AgGeNaS3 in No. 4 was studied in PBEsol, where its CBM effective mass equals 0.26 m_0.